1. interstitial F in amorphous In-Zn oxide (In:Zn = 1:5), at a site where it rests at charge -1 as a fluoride ion, with F bonded to Zn at 1.99 Å, Zn at 2.01 Å, Zn at 2.17 Å, Fermi level at the conduction band minimum, against ½F2: HSE06 (remark: a learned potential made the glass; not checked against measurements; one site in one model; includes a lasting rearrangement of the glass) formation energy at charge -1 -3.44 eV
2. cell of 16 MgO formula units in the NaCl structure with 4 Be substituting for Mg, one quasi-random cell, (001) film clamped to the lattice of VN, space group P1, pseudocubic axes a ≤ b, single domain at 0 K and fixed strain: GGA-PBEsol (remark: not checked against measurements; r2SCAN+rVV10 misses the rise in permittivity seen in real (Be,Mg)O films) effective dielectric constant perpendicular to the film plane over a ±1 MV/cm field range 13.3, change in out-of-plane polarization from 0 to 1 MV/cm 1.09 μC/cm², ESD (1 MV/cm, field normal to film) 0.54 J/cm³
3. gas-phase reaction V(NEtMe)4 + HF → VF(NEtMe)3 + HNEtMe: PBE0-D3(BJ) (remark: not checked against measurements) heat of reaction at 298 K (ΔH, negative if exothermic) -76.1 kJ mol⁻¹, ΔrS(298 K, 1 bar) 51 J/(mol K)
4. surface reaction *HF → *F + *H on the Mo(110) surface already carrying 10.7 fluorine atoms per nm², slab area 1.12 × 10⁻¹⁴ cm² per cell: optB88-vdW//rev-vdW-DF2 (remark: the same calculation in rev-vdW-DF2 missed its lab check on clean surfaces' barriers; an adsorbed state may be short-lived; the layer has a lower arrangement that the search missed; the layer rearranges into a higher form than its reference, and a lower one may exist) activation barrier relative to the adsorbed reactant 0.51 eV
5. Cu (Fm-3m, No. 225), Ar on Cu's site at the 1/2⟨110⟩ 60° dislocation, 1/2⟨110⟩(111) slip system, dislocation line along ⟨110⟩, one defect every 7.6 Å along the dislocation: RPBE on PBEsol geometries (remark: the same calculation in r2SCAN missed its lab check) segregation energy to the dislocation, sign chosen so that positive means attraction 0.75 eV
6. gas-phase reaction SeEt2 → SeHEt + C2H4: PBE0-D3(BJ) modulus of the imaginary harmonic frequency of the transition structure 856 cm^-1, r‡(C···H), breaking 1.321 Å, r‡(Se···C), breaking 2.681 Å, TS Se-H bond distance (bond being made) 1.779 Å
7. hydroxylated m-ZrO<sub>2</sub>(-111) at a bridging OH coverage of 4.5 nm⁻², surface O atom (bonded to 3 Zr, and to Ru of the adsorbate; 1.0 Å below the adsorbate-free surface's top heavy atom) beside intact adsorbed RuO4, adsorbed at an areal density of 0.75/nm²: r2SCAN on r2SCAN+rVV10 geometries (remark: a bond of the surface opens) Bader atomic charge q(O) in the electronic ground state -1.16 e, net Bader charge of the core-ionized oxygen atom, core-hole charge included -0.80 e
8. bare alpha-Al<sub>2</sub>O<sub>3</sub> (0001), C atom (bonded to 3 H and O) of intact adsorbed SiMe3(OMe), adsorbed at an areal density of 0.73/nm²: r2SCAN ΔSCF on r2SCAN+rVV10 geometries (remark: not checked against measurements; at best metastable, as a reacted form is lower) core-level C 1s binding-energy shift (relative to C bonded to 3 H and O in gaseous SiMe3(OMe)) 0.08 eV, initial-state part of the C 1s shift (relative to C bonded to 3 H and O in gaseous SiMe3(OMe)) 1.05 eV, final-state (screening) part of the C 1s shift (relative to C bonded to 3 H and O in gaseous SiMe3(OMe)) -0.97 eV
9. non-crystalline In–Ga–Zn oxide with [In]:[Ga]:[Zn] = 2:1:1, O atom (bonded to 2 In, 1 Ga and 1 Zn; 2.93 Å from the defect) at an O vacancy (charge +2; the missing O was bonded to 2 In, 1 Ga and 1 Zn; nearest metals In at 2.1 Å, Zn at 2.4 Å, Ga at 2.4 Å, In at 2.7 Å and In at 3.5 Å): LAK on r2SCAN geometries (remark: such values missed their lab check; a learned potential made the glass; the structure isn't a minimum in HSE06) NQCC C_Q for ¹⁷O -1.09 MHz
10. Ti on free-standing divacancy graphene: rev-vdW-DF2 on r2SCAN+rVV10 geometries (remark: not checked against measurements; leaving the opening costs more) through-plane migration barrier across the sheet from the landing site 1.31 eV
11. dissociative ionization of gas-phase SnF<sub>2</sub>Br by electron impact to give SnFBr⁺ + F + 2e⁻: ωB97M-V//ωB97X-D3(BJ) (remark: not checked against measurements) thermochemical onset at 0 K 12.92 eV
12. a-InGaZnO<sub>4</sub>, O atom (bonded to 3 Ga at 1.85 to 1.91 Å), pristine structure from quench run 1: r²SCAN (remark: such values missed their lab check; a learned potential made the glass) NQCC C_Q for ¹⁷O 5.37 MHz, electric field gradient asymmetry parameter 0.29
13. Al<sub>3</sub>Ti (I4/mmm, No. 139), (211) facet, outer planes as cut: Al/Al/Ti/Al at depths of 0.0/0.4/0.8/1.3 Å, axes: 3.8 × 3.8 × 8.6 Å: optB88-vdW//rev-vdW-DF2 (remark: not checked against measurements; the surface reconstructs far from this termination) WF 4.48 eV
14. gas-phase dissociation SnMe2I2 → SnMe2I + I: r2SCAN-D4//ωB97X-D3(BJ) (remark: not checked against measurements) bond dissociation energy (BDE) at 0 K 2.74 eV
15. adsorbed Al(CH<sub>3</sub>)<sub>2</sub>Cl on NiAl(110) (mixed Al/Ni termination, CO precoverage 8.5 nm⁻²), slab area 0.94 × 10⁻¹⁴ cm² per cell: rev-vdW-DF2 net charge of the adsorbed species by Bader analysis 0.07 e, work function shift upon adsorption -0.20 eV, maximum harmonic vibrational wavenumber of the adsorbate 3021 cm^-1
16. α-quartz SiO<sub>2</sub>, As<sub>O</sub> center, spin state with total moment 0 μB for defect charge +1 and 1 μB for defect charge 0: HISS (remark: the spin is unsure; a lower state was found) ΔQ (+1/0) 3.59 amu^½ Å, maximum displacement of any atom between the q = +1 and q = 0 geometries 0.30 Å